Simulation summary

Al2O3 (C2/m, No. 12)
functional: HSE
theoretical smallest direct gap: 6.58 eV
theoretical E_gap with SO coupling: 6.58 eV
lab value: band gap 7.4 eV (θ); Al2O3 (sapphire, R-3c): band gap 9.0 eV

BaNpCl6 (R-3)
functional: HSE
theoretical smallest direct gap: 3.69 eV

C12H14N2S6 (P-1)
functional: HSE
theoretical smallest direct gap: 1.73 eV
theoretical E_gap with SO coupling: 1.63 eV

RaCu2O2 (I41/amd, No. 141)
functional: HSE
theoretical smallest direct gap: 2.60 eV
theoretical E_gap with SO coupling: 2.57 eV
theoretical smallest same-k valence-to-conduction gap with SOC: 2.57 eV

VP4O12 (C2/c, No. 15)
functional: HSE
theoretical smallest direct gap: 2.90 eV

Eu3P6O6N8 (P-3)
functional: HSE
theoretical smallest direct gap: 3.62 eV

RbPt2S3 (P-3m1, No. 164)
functional: HSE
theoretical smallest direct gap: 2.32 eV
theoretical E_gap with SO coupling: 2.17 eV
theoretical smallest same-k valence-to-conduction gap with SOC: 2.17 eV

Pb2CuPuO8 (C2/m, No. 12)
functional: HSE
theoretical smallest direct gap: 2.19 eV

(H3O)Br·H2O (P21/c, No. 14)
functional: HSE
theoretical smallest direct gap: 5.72 eV
theoretical E_gap with SO coupling: 5.65 eV

Sr3InCrO6 (R-3c, No. 167)
functional: HSE
theoretical smallest direct gap: 3.95 eV

LiTl2GeCl5 (Cmc21)
functional: r2SCAN+rVV10
theoretical smallest direct gap: 3.07 eV
theoretical E_gap with SO coupling: 2.79 eV

ClO2F (Cc, No. 9)
functional: HSE
theoretical smallest direct gap: 5.28 eV
theoretical E_gap with SO coupling: 5.28 eV

BaEuCu2S2F2 (P4mm)
functional: r²SCAN
theoretical smallest direct gap: 0.54 eV

Mg2ZnWN4 (I-42m, No. 121)
functional: HSE
theoretical smallest direct gap: 3.72 eV
theoretical E_gap with SO coupling: 3.21 eV
theoretical smallest same-k valence-to-conduction gap with SOC: 3.62 eV

BaYGe4N7 (P63mc, No. 186)
functional: HSE
theoretical smallest direct gap: 2.84 eV
theoretical E_gap with SO coupling: 2.84 eV

CrF3 (Pm-3m, No. 221)
functional: HSE
theoretical smallest direct gap: 5.03 eV